DFT results

| compound | symmetry | system | method | remark | result |
|---|---|---|---|---|---|
| CoNi2Si6 | Immm | at 10 GPa | DFT-LDA | - | density of states within about 0.2 eV of the Fermi level 0.128 states/eV per atom |
| titanium monosulphide | P6_3/mmc, #194 | +0.5% [0001] uniaxial strain | DFT (PBE) | - | density of states within about 0.2 eV of the Fermi level 0.597 states/eV per atom; mean Fermi velocity 2.671 10⁵ m/s; energy relative to the unstrained cell 0.204 meV/atom; uniaxial stress, positive in tension 1.158 GPa |
| W2SnS6 | P3m1, #156 | - | DFT-LDA | - | density of states within about 0.2 eV of the Fermi level 0.155 states/eV per atom |
| Nb2CN | R-3m, #166 | - | DFT (r2SCAN) | - | density of states within about 0.2 eV of the Fermi level 0.284 states/eV per atom; mean Fermi velocity 7.698 10⁵ m/s |
| PdAuAgIn | F-43m | -0.75% biaxial strain in the (111) plane | LDA (VWN) | - | density of states within about 0.2 eV of the Fermi level 0.312 states/eV per atom; mean Fermi velocity 11.76 10⁵ m/s |
| Au2Cu | P-3m1 | -0.75% biaxial strain in the (0001) plane | DFT (PBEsol) | - | density of states within about 0.2 eV of the Fermi level 0.295 states/eV per atom; mean Fermi velocity 11.29 10⁵ m/s |
| FePtNi4 | P3m1, #156 | (0001) in-plane biaxial strain of -1% | DFT (PBEsol) | - | density of states within about 0.2 eV of the Fermi level 1.365 states/eV per atom; spin polarisation near the Fermi level -72.16 %; largest spin moment on one atom 2.484 μB; energy relative to the unstrained cell 3.241 meV/atom; mean in-plane stress, positive in tension -4.875 GPa |
| Fe4CoPd | Pm, #6 | - | DFT (PBE) | - | density of states within about 0.2 eV of the Fermi level 0.824 states/eV per atom; spin polarisation near the Fermi level -37.59 %; largest spin moment on one atom 2.715 μB |
| AlSnTe2 | P4/mmm, #123 | in the InSnTe2 lattice | DFT (r2SCAN) | - | density of states within about 0.2 eV of the Fermi level 0.398 states/eV per atom; mean Fermi velocity 6.098 10⁵ m/s |
| Fe2Pt3MnNi2 | Pmm2, #25 | - | DFT (PBEsol) | not the ground state | density of states within about 0.2 eV of the Fermi level 0.960 states/eV per atom; spin polarisation near the Fermi level -42.66 %; largest spin moment on one atom 3.244 μB |
| antiperovskite Cr3GaN | - | - | DFT (PBEsol) | - | density of states within about 0.2 eV of the Fermi level 0.982 states/eV per atom |
| Ni4As3Bi | Pmm2, #25 | - | revPBE | - | density of states within about 0.2 eV of the Fermi level 0.634 states/eV per atom |